DFT results

- O₈Ru₃Zr (Immm, No. 71), double counting: following, kelvin: 600, wavelength: 633: r²SCAN+DMFT at 600 K with no U on the anions band gap in the paramagnetic state (DMFT optics) 0.0 eV, DMFT-calculated reflectivity R at λ = 633 nm 11 %, conductivity spectral weight from 0 to 0.5 eV in DMFT, normalised to its band-theory value 91 %, DMFT solar absorptance of a flat metal surface 58 %, light transmittance τv (metal film, thickness 10 nm, DMFT) 74 %
- TlGaTe2 (I4/mcm): r2SCAN shear elastic modulus 14 GPa, tensile modulus 36 GPa
- InSiS3 (P-31m): a search for surface states (r²SCAN+rVV10) calculated energy depth to which empty surface states extend into the bandgap 0.00 eV, calculated band gap narrowing due to occupied surface states 0.00 eV, calculated energy range of the band gap covered by surface states 0.00 eV
- N₃Y₄ (R3̄m, No. 166): PBEsol, for its lowest face surface energy 1.13 J m⁻², work function Φ 2.41 eV